First-principles data

We ran hybrid DFT (HSE06) on monoclinic Sc4BiTeSeS (space group P2/m) (remark: doubtful: it includes the strain energy of another functional's geometry) and found that its energy of formation is -1.46 eV per atom.
When trigonal V3MnGa2C2 (space group P-3m1) (P-3m1 order with 17% unlike pairs) is calculated with DFT (r2SCAN), the density is 6.555 g/cm³, the mean distance to the nearest neighbour is 2.177 Å, the lattice constant a is 2.922 Å and the lattice constant c is 25.43 Å.
When trigonal ordered HfSb0.5As0.25P0.25 (space group P-3m1) is calculated with DFT (PBEsol), the energy of formation is -0.95 eV per atom.
We ran HSEsol on trigonal HfZrSnO6 (space group P3m1) and found that its calculated smallest direct gap is 4.573 eV.
When hexagonal CdAg3 (space group P63/mmc) (-0.75% biaxial strain in the (0001) plane) is calculated with vdW-DF, the calculated band gap is 0.00 eV.
When InGa5BP7 (space group R3m) is calculated with PET-OMAD-S (machine-learned potential) (remark: without LO-TO splitting), the top optical phonon is 708 cm⁻¹.
We ran DFT (LDA) on tetragonal Mo2FeGaN (space group P4/mmm) (on the lattice of Cr2FeGaN) (remark: doubtful: a control may not isolate what it is meant to, or may not be quite as described) and found that its density of states within about 0.2 eV of the Fermi level is 0.607 states/eV per atom, its spin polarisation near the Fermi level is -30.54 % and its largest spin moment on one atom is 1.217 μB.
When CdAsI (space group P21/m) (+3% biaxial strain in the (001) plane) is calculated with rVV10, the lattice constant a is 4.662 Å, the lattice constant b is 4.283 Å, the lattice constant c is 10.91 Å, the density is 4.904 g/cm³, the mean distance to the nearest neighbour is 2.719 Å and the shortest distance from Cd to its first shell of neighbours is 2.709 Å.
We ran DFT (PBEsol) on Heusler MnFe2Si (+3% biaxial strain in the (001) plane) and found that its density of states within about 0.2 eV of the Fermi level is 0.750 states/eV per atom, its mean Fermi velocity is 1.532 10⁵ m/s, its spin polarisation near the Fermi level is 87.46 %, its largest spin moment on one atom is 2.307 μB, its energy relative to the unstrained cell is 8.943 meV/atom and its mean in-plane stress, positive in tension is 7.253 GPa.
We ran GW (G0W0 from HSE06) on Ge4SeTe3 (space group Pm) and found that its calculated smallest direct gap is 0.481 eV.
We ran v2-sregTM on tetragonal Cs2OsCl2Br4 (space group I4/mmm) and found that its density of states within about 0.2 eV of the Fermi level is 0.440 states/eV per atom, its spin polarisation near the Fermi level is -99.93 % and its largest spin moment on one atom is 1.511 μB.
We ran mBEEF on cubic LiPd2Sb (space group Fm-3m) (on the lattice of YPd2Sb) and found that its density of states within about 0.2 eV of the Fermi level is 0.481 states/eV per atom and its mean Fermi velocity is 6.816 10⁵ m/s.